r2SCAN gives Mg2Cr3VS8 in R-3m a √⟨u_c²⟩ of S at 298 K of 0.087 Å and a r.m.s. amplitude of thermal vibration of S transverse to the c-axis at T = 298 K of 0.089 Å.
r2SCAN gives Ba6Os2ON6 in R-3 a √⟨u_c²⟩ of Ba at 298 K of 0.117 Å, a r.m.s. amplitude of thermal vibration of Ba transverse to the c-axis at T = 298 K of 0.102 Å, a √⟨u_c²⟩ of Os at 298 K of 0.094 Å, a r.m.s. amplitude of thermal vibration of Os transverse to the c-axis at T = 298 K of 0.077 Å, a √⟨u_c²⟩ of O at 298 K of 0.116 Å and a r.m.s. amplitude of thermal vibration of O transverse to the c-axis at T = 298 K of 0.105 Å.
r2SCAN predicts that MgInAlO4 in P4122 has a √⟨u_c²⟩ of Mg at 298 K of 0.071 Å, a r.m.s. amplitude of thermal vibration of Mg transverse to the c-axis at T = 298 K of 0.069 Å, a √⟨u_c²⟩ of In at 298 K of 0.065 Å, a r.m.s. amplitude of thermal vibration of In transverse to the c-axis at T = 298 K of 0.062 Å, a √⟨u_c²⟩ of Al at 298 K of 0.062 Å and a r.m.s. amplitude of thermal vibration of Al transverse to the c-axis at T = 298 K of 0.062 Å.
r2SCAN gives RbSm2CuS4 in Cmcm a √⟨u_a²⟩ of Rb at 298 K of 0.112 Å, an rms vibrational amplitude of Rb in the b direction at 298 K of 0.110 Å, a √⟨u_c²⟩ of Rb at 298 K of 0.144 Å, a √⟨u_a²⟩ of Sm at 298 K of 0.080 Å, an rms vibrational amplitude of Sm in the b direction at 298 K of 0.089 Å and a √⟨u_c²⟩ of Sm at 298 K of 0.088 Å.